| formula | space group | case | method | remark | result |
|---|---|---|---|---|---|
| diamond-cubic Ge | Fd-3m | molybdenum at an interstitial site, atoms exchanged with reservoirs of the pure elements | r²SCAN with HSE06 band edges | an unsure finite-size correction; a lower state may be missing; not checked against measurements | E_form (EF at midgap) 3.91 eV; most stable charge state with the Fermi level at midgap 0.00 e |
| ordered Hf0.5Zr0.5O2 | P-1 | phosphorus on the zirconium site, ordered alloy, chemical potentials referenced to the elemental phases | r²SCAN with HSE06 band edges | not checked against measurements | E_form (EF at midgap) 6.64 eV; most stable charge state with the Fermi level at midgap 1 e |
| zinc-blende Ge0.5Si0.5 | F-43m | zirconium on the germanium site, atoms exchanged with reservoirs of the pure elements | rev-vdW-DF2 with HSE06 band edges | not checked against measurements | E_form (EF at midgap) 2.07 eV; most stable charge state with the Fermi level at midgap 0.00 e |
| tellurantimony (Sb2Te3) | - | zirconium on the antimony site, atoms exchanged with reservoirs of the pure elements | HSE | an unsure finite-size correction; a hybrid suits this metal reservoir poorly; not checked against measurements | E_form (EF at midgap) -2.32 eV; most stable charge state with the Fermi level at midgap 1 e; defect formation energy of the +1 charge state for EF at the valence band edge -2.53 eV |
| B-Ta2O5 | - | zinc at an interstitial site, atoms exchanged with reservoirs of the pure elements | r²SCAN with HSE06 band edges | a lower state may be missing; not checked against measurements | E_form (EF at midgap) -1.64 eV; most stable charge state with the Fermi level at midgap 2 e |
| GeSi3 | P-4m2 | Mn on Ge's site, an ordered alloy, with the pure elements as reservoirs | HSE | a hybrid suits this metal reservoir poorly; not checked against measurements | E_form (EF at midgap) 1.79 eV; most stable charge state with the Fermi level at midgap 0.00 e; defect formation energy of the +1 charge state for EF at the valence band edge 1.74 eV; defect formation energy of the 0 charge state for EF at the valence band edge 1.79 eV; defect formation energy of the -1 charge state for EF at the valence band edge 2.33 eV |
| alpha-TeO2 | P41212 | interstitial Na, with the pure elements as reservoirs | HSE | a lower state may be missing; not checked against measurements | E_form (EF at midgap) -0.70 eV; most stable charge state with the Fermi level at midgap 1 e; defect formation energy of the +1 charge state for EF at the valence band edge -2.80 eV |
| wurtzite CdSe | P63mc | Si on Se's site, with the pure elements as reservoirs | rev-vdW-DF2 with HSE06 band edges | not checked against measurements | E_form (EF at midgap) 3.77 eV; most stable charge state with the Fermi level at midgap 0.00 e |
| zinc-blende InP | F-43m | cobalt at an interstitial site, atoms exchanged with reservoirs of the pure elements | rev-vdW-DF2 with HSE06 band edges | a lower state may be missing; not checked against measurements | E_form (EF at midgap) 2.03 eV; most stable charge state with the Fermi level at midgap 1 e |
| antiferroelectric PbZrO3 | - | erbium on the zirconium site, atoms exchanged with reservoirs of the pure elements | rev-vdW-DF2 with HSE06 band edges | the guest's 4f shell is frozen; not checked against measurements | E_form (EF at midgap) 0.91 eV; most stable charge state with the Fermi level at midgap -1 e |
| wurtzite CdS | P63mc | Ni on Cd's site, with the pure elements as reservoirs | HSE | a hybrid suits this metal reservoir poorly; not checked against measurements | E_form (EF at midgap) 0.43 eV; most stable charge state with the Fermi level at midgap 0.00 e; defect formation energy of the 0 charge state for EF at the valence band edge 0.43 eV |
| h-BN | P63/mmc | magnesium at an interstitial site, atoms exchanged with reservoirs of the pure elements | HSE | a lower state may be missing; not checked against measurements | E_form (EF at midgap) 3.02 eV; most stable charge state with the Fermi level at midgap 2 e; defect formation energy of the +2 charge state for EF at the valence band edge -2.49 eV; defect formation energy of the +1 charge state for EF at the valence band edge 1.39 eV; defect formation energy of the 0 charge state for EF at the valence band edge 5.79 eV |